Calculated properties

compound & space group & theory & longest distance from Cu to its first shell of neighbours [Å] \\
\hline
Cu-Ni-Sn compound Cu$_2$NiSn & Amm2, no. 38 & PBEsol & 2.918 \\